Computed values

* InGaZnO4 (amorphous, quench rate = 270 K/ps), O atom (neighbours Ga at 1.83 Å (which has 3 O), In at 2.17 Å (6 O), In at 2.21 Å (5 O), In at 2.21 Å (6 O); 2.88 Å from the defect) at an O vacancy (charge +1; the missing O was bonded to 1 In, 1 Ga and 1 Zn; nearest metals Zn at 1.7 Å, Ga at 2.1 Å, In at 2.5 Å, Ga at 3.2 Å and Ga at 3.5 Å): LAK on r2SCAN geometries (remark: a learned potential made the glass; this form is never the stable one in HSE06) s-channel spin population in the atom's projector augmented-wave sphere 0.006 electrons, atomic p spin population (PAW sphere) 0.063 electrons